Computed values

At the r2SCAN level, an O atom (bonded to 2 In and 1 Ga; 2.94 Å from the defect) at an O vacancy with one H 2.7 Å away (charge -1; as H on metal; the missing O was bonded to 3 In; the metals nearest to the vacant site are Ga at 1.6 Å, In at 2.1 Å, In at 2.1 Å, In at 2.2 Å and In at 3.9 Å) in amorphous indium gallium zinc oxide with an atomic ratio of In:Ga:Zn = 10:1:1 (remark: not checked against measurements; a learned potential made the glass; it may ionize in a larger cell; metals trap two of the electrons, and in HSE06 such forms are almost never as stable as charge +1; without the cell's charged background, about 0.2 eV higher per unit of positive charge; with the core hole its sign may differ) shows an O 1s BE shift (initial state only) vs. mean O BE of the defect-free film of 0.03 eV and an O 1s binding energy shift without final-state effects, relative to the same atom in the absence of the defect of 0.09 eV.
At the HSE06 on r2SCAN+rVV10 geometries level, polar orthorhombic (Pca21) Hf0.5Zr0.5O2 with Sc on 3.12% of the cation sites and P on 3.12% of the cation sites (no applied stress, Hf15Zr15ScPO64 quasirandom supercell (one configuration), homogeneous reversal via polar-spacer layer interchange) shows a calculated VBM–CBM gap (at the transition state) of 5.86 eV.
At the ωB97M-V/SMD//B3LYP-D4 level, the aqueous cleavage of the Mo-O bond of MoO2(OH)-OMoO2OH (a cluster model of MoO3) by water (4 further explicit waters, in pure water, hydrolysis) (remark: this method missed its lab check; the change with temperature is unreliable; the metal has fewer neighbors than in many solids, so may react far more easily than its film; the metal may hold too few waters; ωB97M-V's barriers on metals are below measured ones; forms with a further bridge, which can be much lower, were left out) shows an effective activation Gibbs energy at 80 °C (maximum rise above the lowest preceding minimum, reactants included) of 35.5 kJ mol⁻¹, a lg(k/s⁻¹) per bond from Eyring theory in pure H2O at 80 °C of 7.6, an effective activation Gibbs energy at 160 °C (maximum rise above the lowest preceding minimum, reactants included) of 54.1 kJ mol⁻¹ and a lg(k/s⁻¹) per bond from Eyring theory in pure H2O at 160 °C of 6.4.
At the r2SCAN level, Cr on Si's site at the C core of the Frank partial of vacancy type in SiC (P63mc) (4H polytype, Burgers vector 1/4[0001], line along ⟨11-20⟩, fault plane (0001), lowest core structure found, one defect per 12.3 Å of line) (remark: this method missed its lab check in Si) shows a segregation energy to the dislocation for charge state 0, sign chosen so that positive means attraction of 1.55 eV and a segregation energy to the dislocation for charge state -1, sign chosen so that positive means attraction of 2.20 eV.
According to DD-PBE0 on HSE06 geometries, the V_Si–S_O complex in alpha-quartz SiO2 (charge +1, spin 1/2, about C1 symmetry, nucleus: O with 1 S at 1.59 Å and 1 Si at 1.66 Å, 1.59 Å from the atom with the most spin) (remark: this charge is never the stable one) has a Fermi contact hyperfine coupling a_iso of ¹⁷O of -2.96 MHz, a ¹⁷O anisotropic hfi parameter (A∥ − a)/2 of -10.7 MHz, a CQ(¹⁷O) of -9.24 MHz and a spin-up minus spin-down electron count in the atom's Voronoi cell of 0.053 electrons.
At the DD-RSH-CAM level, K_Pb in rocksalt PbS shows a closest potassium–sulfur distance, charge state -1 of 3.07 Å and a Δr(K) from the lattice site, q = -1 of 0.00 Å.
At the r2SCAN level, a single layer of SnS-type PbSnSSe with Sn and S in the upper sublayer and Pb and Se in the lower sublayer (polar initial guess, then relaxed) (remark: not checked against measurements) shows a lattice parameter in the armchair direction of 4.483 Å, an a_zigzag of 4.173 Å, a thickness between the outermost atomic planes of 2.91 Å, a metal off-centring along the armchair axis of 0.366 Å, a 2D in-plane polarisation of 267 pC/m and an electrostatic potential difference (top vacuum minus bottom vacuum) of -0.704 V.
According to RPBE-D3(0) on r2SCAN+rVV10 geometries, one N atom on free-standing graphene with a 21.8° tilt boundary of pentagons and heptagons (remark: r2SCAN+rVV10 missed the one such barrier measured; bonds of the sheet break open; partly strain, at r2SCAN+rVV10's lattice constant) has a relative energy ΔE at the permeation TS (vs. free atom) of -1.30 eV, an energy relative to ½ N2 at the transition state for passing through of 3.73 eV and a penetration TS energy referenced to an adatom on the defect-free sheet of -0.65 eV.
According to HSE06 at r2SCAN's lattice, the O_i–Al_Y complex in cubic Y2O3 (Ia-3) (q = -2, point group C1) has an average distance between the defect Al atom and 3 neighboring O atoms of 1.778 Å and a minimum O-Al bond distance at the defect site of 1.745 Å.
According to LAK on r2SCAN geometries, an O atom (bonded to 2 In and 1 Ga; 2.61 Å from the defect) at interstitial H (charge -1; as H on metal; nearest metals In at 1.8 Å, In at 2.1 Å, In at 2.8 Å, Ga at 3.1 Å and In at 3.2 Å) in amorphous In-Ga-Zn oxide (In:Ga:Zn = 2:1:1) (remark: such values missed their lab check; a learned potential made the glass; usually not the lowest form at this charge) has a ¹⁷O NMR quadrupolar coupling parameter C_Q of 4.65 MHz.
At the ωB97M-V/SMD//B3LYP-D4 level, the wet-etch step cleaving the Si-H bond of Si(CH3)3-H (cluster model of H-rich SiC or SiCO) with OH⁻ in water (plus 3 explicit H2O, etchant conc. 1 M, proceeding associatively) (remark: this method missed its lab check) shows an electronic energy of the entrance-channel complex relative to the separated-reactant asymptote of -19.0 kJ mol⁻¹, an electronic energy of TS1 (Si–O bond formation) relative to the isolated reactants of 28.5 kJ mol⁻¹, a ΔE_elec of the first intermediate (adduct) vs. separated reactants of 18.1 kJ mol⁻¹, an Eel(TS2, Si–H cleavage) − Eel(separated reactants) of 31.9 kJ mol⁻¹, a ΔE_elec of INT2 (bond broken, new group on the center) vs. separated reactants of -22.6 kJ mol⁻¹ and a ΔE(TS3, H transfer) relative to isolated reactants of -10.3 kJ mol⁻¹.
At the LAK on r2SCAN geometries level, an O atom (bonded to 1 In and 3 Zn; 3.50 Å from the defect) at an O vacancy (charge +2; the missing O was bonded to 1 Ga and 3 Zn; nearest metals Zn at 2.0 Å, Zn at 2.1 Å, Zn at 2.1 Å, Ga at 2.5 Å and Zn at 3.2 Å) in amorphous In-Ga-Zn oxide (In:Ga:Zn = 1:3:6) (remark: such values missed their lab check; a learned potential made the glass) shows a ¹⁷O NMR quadrupolar coupling parameter C_Q of 1.48 MHz.